Simulation summary

Q: What does PET-OMat-S (machine-learned potential) give for IrSiGe (Pmn21)?
A: The shear modulus (VRH average) is 66.53 GPa, the Hill-averaged Young's modulus is 173.8 GPa, the maximum zone-centre vibrational frequency of the computational cell is 424.8 cm-1, the energy relative to the composition-weighted average of IrGe<sub>2</sub> and IrSi<sub>2</sub> in their Pnnm forms is -6.704 meV atom⁻¹, the ν<sub>H</sub> is 0.306 and the longitudinal wave speed c<sub>L</sub> in a polycrystal is 4.941 km s⁻¹.

Q: What does PET-MAD-S 1.6 (machine-learned potential) give for Ti<sub>3</sub>NbRu<sub>4</sub> (No. 47)?
A: The shear modulus (VRH average) is 93.27 GPa, the Hill-averaged Young's modulus is 234.8 GPa, the ν<sub>H</sub> is 0.259, the longitudinal wave speed c<sub>L</sub> in a polycrystal is 5.679 km s⁻¹, the polycrystalline transverse sound velocity is 3.240 km s⁻¹ and the Θ<sub>D</sub> (elastic) is 435.0 K.

Task: estimate the PET-MAD-S 1.6 (machine-learned potential) result for MgInAlO<sub>4</sub> (No. 74).
Answer: shear modulus (VRH average) 79.42 GPa, Hill-averaged Young's modulus 204.8 GPa, ν<sub>H</sub> 0.289, longitudinal wave speed c<sub>L</sub> in a polycrystal 7.383 km s⁻¹, polycrystalline transverse sound velocity 4.019 km s⁻¹ and Θ<sub>D</sub> (elastic) 598.4 K

Q: What does PET-OMat-S (machine-learned potential) give for BeHgZnTe3 (Imm2)?
A: The shear modulus (VRH average) is 22.27 GPa, the Hill-averaged Young's modulus is 57.06 GPa, the ν<sub>H</sub> is 0.281, the longitudinal wave speed c<sub>L</sub> in a polycrystal is 3.431 km s⁻¹, the polycrystalline transverse sound velocity is 1.894 km s⁻¹ and the Θ<sub>D</sub> (elastic) is 203.8 K.

Q: What does PBEsol give for RbBaSrO6I (R3)?
A: The shear modulus (VRH average) is 22.14 GPa, the Hill-averaged Young's modulus is 57.37 GPa, the elastic stiffness c11 is 74.59 GPa, the elastic stiffness c12 is 19.21 GPa and the elastic stiffness c13 is 36.79 GPa.

Q: What does PET-OMAD-S (machine-learned potential) give for Ag2GaBSe3S (P1)?
A: The shear modulus (VRH average) is 21.51 GPa, the Hill-averaged Young's modulus is 57.87 GPa, the maximum zone-centre vibrational frequency of the computational cell is 599.2 cm-1, the energy relative to the composition-weighted average of Ag<sub>2</sub>GaBS<sub>4</sub> and Ag<sub>2</sub>GaBSe<sub>4</sub> in their I-4 forms is 0.646 meV atom⁻¹, the ν<sub>H</sub> is 0.345 and the longitudinal wave speed c<sub>L</sub> in a polycrystal is 3.984 km s⁻¹.

Q: What does EAM (force field) give for Pt<sub>3</sub>Au<sub>2</sub> (No. 164)?
A: The shear modulus (VRH average) is 43.62 GPa, the Hill-averaged Young's modulus is 121.4 GPa, the elastic stiffness c11 is 231.9 GPa, the elastic stiffness c12 is 157.3 GPa, the elastic stiffness c13 is 150.4 GPa and the elastic stiffness c33 is 321.3 GPa.

Task: estimate the PET-OMat-S (machine-learned potential) result for BaAgGaSn<sub>2</sub> (No. 107).
Answer: shear modulus (VRH average) 20.48 GPa, Hill-averaged Young's modulus 53.43 GPa, elastic stiffness c11 60.03 GPa, elastic stiffness c12 36.61 GPa, elastic stiffness c13 36.34 GPa and elastic stiffness c33 73.02 GPa

Q: What does Stillinger-Weber (force field) give for ordered Hg<sub>0.4</sub>Zn<sub>0.6</sub>S<sub>0.4</sub>Te<sub>0.6</sub> (No. 44)?
A: The shear modulus (VRH average) is 21.75 GPa, the Hill-averaged Young's modulus is 58.84 GPa, the ν<sub>H</sub> is 0.353, the longitudinal wave speed c<sub>L</sub> in a polycrystal is 3.835 km s⁻¹, the polycrystalline transverse sound velocity is 1.829 km s⁻¹ and the Θ<sub>D</sub> (elastic) is 205.0 K.

Task: estimate the Stillinger-Weber (force field) result for Cd2HgSeTe2 (Cm).
Answer: shear modulus (VRH average) 20.36 GPa, Hill-averaged Young's modulus 53.18 GPa, ν<sub>H</sub> 0.306, longitudinal wave speed c<sub>L</sub> in a polycrystal 3.316 km s⁻¹, polycrystalline transverse sound velocity 1.753 km s⁻¹ and Θ<sub>D</sub> (elastic) 184.3 K

Q: What does MACE-MPA-0 (machine-learned potential) give for BaPt<sub>2</sub>Cu<sub>4</sub> (No. 139)?
A: The shear modulus (VRH average) is 33.44 GPa, the Hill-averaged Young's modulus is 90.46 GPa, the elastic stiffness c11 is 144.2 GPa, the elastic stiffness c12 is 89.39 GPa, the elastic stiffness c13 is 63.77 GPa and the elastic stiffness c33 is 201.1 GPa.

Task: estimate the PET-OMat-S (machine-learned potential) result for PbCaS<sub>2</sub> (No. 166).
Answer: shear modulus (VRH average) 31.60 GPa, Hill-averaged Young's modulus 79.18 GPa, elastic stiffness c11 88.90 GPa, elastic stiffness c12 26.73 GPa, elastic stiffness c13 40.08 GPa and elastic stiffness c33 91.13 GPa

Task: estimate the PET-MAD-S 1.6+D3(BJ) (machine-learned potential) result for ordered In<sub>0.2</sub>Al<sub>0.8</sub>As<sub>0.8</sub>P<sub>0.2</sub> (No. 160).
Answer: shear modulus (VRH average) 37.80 GPa, Hill-averaged Young's modulus 95.89 GPa, elastic stiffness c11 125.8 GPa, elastic stiffness c12 44.19 GPa, elastic stiffness c13 35.04 GPa and elastic stiffness c33 141.3 GPa

Q: What does PET-OMat-S (machine-learned potential) give for MnFeZn<sub>4</sub> (No. 123)?
A: The shear modulus (VRH average) is 38.30 GPa, the Hill-averaged Young's modulus is 101.1 GPa, the elastic stiffness c11 is 164.8 GPa, the elastic stiffness c12 is 32.40 GPa, the elastic stiffness c13 is 84.60 GPa and the elastic stiffness c33 is 110.2 GPa.

Task: estimate the PET-OMat-S (machine-learned potential) result for Sc<sub>3</sub>Ag<sub>2</sub> (No. 164).
Answer: shear modulus (VRH average) 23.53 GPa, Hill-averaged Young's modulus 63.06 GPa, elastic stiffness c11 95.87 GPa, elastic stiffness c12 57.47 GPa, elastic stiffness c13 42.22 GPa and elastic stiffness c33 115.6 GPa

Q: What does PET-OMAD-S (machine-learned potential) give for KInS (No. 62)?
A: The shear modulus (VRH average) is 13.81 GPa, the Hill-averaged Young's modulus is 35.89 GPa, the ν<sub>H</sub> is 0.299, the longitudinal wave speed c<sub>L</sub> in a polycrystal is 3.551 km s⁻¹, the polycrystalline transverse sound velocity is 1.902 km s⁻¹ and the Θ<sub>D</sub> (elastic) is 210.9 K.

Q: What does PET-OMAD-S+D3(BJ) (machine-learned potential) give for ordered Al<sub>0.5</sub>In<sub>0.5</sub>AgO<sub>2</sub> (No. 164)?
A: The shear modulus (VRH average) is 35.45 GPa, the Hill-averaged Young's modulus is 98.39 GPa, the elastic stiffness c11 is 205.7 GPa, the elastic stiffness c12 is 89.81 GPa, the elastic stiffness c13 is 90.52 GPa and the elastic stiffness c33 is 419.1 GPa.

Task: estimate the MACE-MPA-0 (machine-learned potential) result for Ti<sub>3</sub>Rh<sub>2</sub>Ag (No. 123).
Answer: shear modulus (VRH average) 37.29 GPa, Hill-averaged Young's modulus 103.4 GPa, elastic stiffness c11 177.9 GPa, elastic stiffness c12 117.5 GPa, elastic stiffness c13 149.5 GPa and elastic stiffness c33 203.5 GPa

Q: What does MACE-MPA-0 (machine-learned potential) give for YHfAu<sub>2</sub>Ge<sub>2</sub> (No. 164)?
A: The shear modulus (VRH average) is 35.57 GPa, the Hill-averaged Young's modulus is 95.30 GPa, the ν<sub>H</sub> is 0.340, the longitudinal wave speed c<sub>L</sub> in a polycrystal is 3.632 km s⁻¹, the polycrystalline transverse sound velocity is 1.790 km s⁻¹ and the Θ<sub>D</sub> (elastic) is 220.0 K.

Q: What does PET-MAD-S 1.6 (machine-learned potential) give for ZrNbGaC (No. 187)?
A: The shear modulus (VRH average) is 93.02 GPa, the Hill-averaged Young's modulus is 231.1 GPa, the elastic stiffness c11 is 267.0 GPa, the elastic stiffness c12 is 80.11 GPa, the elastic stiffness c13 is 102.9 GPa and the elastic stiffness c33 is 239.2 GPa.

Q: What does MACE-MPA-0 (machine-learned potential) give for Y4O (Pm-3m)?
A: The shear modulus (VRH average) is 41.40 GPa, the Hill-averaged Young's modulus is 101.8 GPa, the elastic stiffness c11 is 95.47 GPa, the elastic stiffness c12 is 46.30 GPa, the elastic stiffness c44 is 58.70 GPa and the ν<sub>H</sub> is 0.229.

Q: What does PBEsol give for In<sub>2</sub>GaAs<sub>2</sub>Sb (No. 8)?
A: The shear modulus (VRH average) is 27.56 GPa, the Hill-averaged Young's modulus is 70.58 GPa, the ν<sub>H</sub> is 0.281, the estimated Vickers hardness (empirical correlation) is 4.161 GPa, the longitudinal wave speed c<sub>L</sub> in a polycrystal is 4.016 km s⁻¹ and the polycrystalline transverse sound velocity is 2.218 km s⁻¹.

Q: What does PBEsol give for Li<sub>3</sub>AgBr<sub>3</sub>I (No. 8)?
A: The shear modulus (VRH average) is 5.48 GPa, the Hill-averaged Young's modulus is 15.16 GPa, the ν<sub>H</sub> is 0.383, the longitudinal wave speed c<sub>L</sub> in a polycrystal is 2.755 km s⁻¹ and the polycrystalline transverse sound velocity is 1.200 km s⁻¹.

Q: What does PET-MAD-S 1.6+D3(BJ) (machine-learned potential) give for MgZn<sub>5</sub>O<sub>6</sub> (No. 157)?
A: The shear modulus (VRH average) is 41.07 GPa, the Hill-averaged Young's modulus is 112.7 GPa, the elastic stiffness c11 is 205.2 GPa, the elastic stiffness c12 is 127.2 GPa, the elastic stiffness c13 is 110.9 GPa and the elastic stiffness c33 is 208.2 GPa.

Task: estimate the PET-OMAD-S (machine-learned potential) result for NaLaIn2Br6 (R3).
Answer: shear modulus (VRH average) 5.95 GPa, Hill-averaged Young's modulus 16.14 GPa, elastic stiffness c11 28.44 GPa, elastic stiffness c12 19.01 GPa, elastic stiffness c13 13.75 GPa and elastic stiffness c33 21.83 GPa

Task: estimate the GFN1-xTB (tight binding) result for ordered In<sub>0.8</sub>Al<sub>0.2</sub>P (No. 119).
Answer: shear modulus (VRH average) 26.16 GPa, Hill-averaged Young's modulus 69.71 GPa, elastic stiffness c11 110.5 GPa, elastic stiffness c12 42.06 GPa, elastic stiffness c13 57.71 GPa and elastic stiffness c33 88.18 GPa

Q: What does MACE-MPA-0 (machine-learned potential) give for TiCoRuCu (No. 216)?
A: The shear modulus (VRH average) is 52.53 GPa, the Hill-averaged Young's modulus is 143.4 GPa, the elastic stiffness c11 is 216.1 GPa, the elastic stiffness c12 is 158.4 GPa, the elastic stiffness c44 is 78.42 GPa and the ν<sub>H</sub> is 0.365.

Q: What does PET-OMat-S (machine-learned potential) give for Hf<sub>2</sub>SnN (No. 160)?
A: The shear modulus (VRH average) is 77.24 GPa, the Hill-averaged Young's modulus is 198.1 GPa, the elastic stiffness c11 is 244.0 GPa, the elastic stiffness c12 is 97.83 GPa, the elastic stiffness c13 is 107.1 GPa and the elastic stiffness c33 is 253.5 GPa.

Q: What does PET-OMAD-S (machine-learned potential) give for Y<sub>3</sub>ScP<sub>4</sub> (No. 221)?
A: The shear modulus (VRH average) is 51.77 GPa, the Hill-averaged Young's modulus is 131.0 GPa, the maximum zone-centre vibrational frequency of the computational cell is 296.6 cm-1, the energy relative to the composition-weighted average of ScP and YP in their Fm-3m forms is 34.82 meV atom⁻¹, the ν<sub>H</sub> is 0.265 and the longitudinal wave speed c<sub>L</sub> in a polycrystal is 6.165 km s⁻¹.

Q: What does PBEsol give for BaMg<sub>2</sub>As<sub>2</sub> (No. 70)?
A: The shear modulus (VRH average) is 19.54 GPa, the Hill-averaged Young's modulus is 51.47 GPa, the ν<sub>H</sub> is 0.317, the longitudinal wave speed c<sub>L</sub> in a polycrystal is 4.200 km s⁻¹ and the polycrystalline transverse sound velocity is 2.174 km s⁻¹.

Task: estimate the PET-OMAD-S (machine-learned potential) result for Ti<sub>6</sub>In<sub>2</sub>CN (No. 225).
Answer: shear modulus (VRH average) 65.46 GPa, Hill-averaged Young's modulus 171.0 GPa, maximum zone-centre vibrational frequency of the computational cell 647.4 cm-1, energy relative to the composition-weighted average of Ti<sub>3</sub>InN and Ti<sub>3</sub>InC in their Pm-3m forms -3.786 meV atom⁻¹, ν<sub>H</sub> 0.306 and longitudinal wave speed c<sub>L</sub> in a polycrystal 6.149 km s⁻¹

Q: What does PET-OMat-S+D3(BJ) (machine-learned potential) give for Li2InGaSe4 (I-4)?
A: The shear modulus (VRH average) is 15.95 GPa, the Hill-averaged Young's modulus is 42.00 GPa, the elastic stiffness c11 is 50.37 GPa, the elastic stiffness c12 is 29.00 GPa, the elastic stiffness c13 is 33.17 GPa and the elastic stiffness c33 is 53.57 GPa.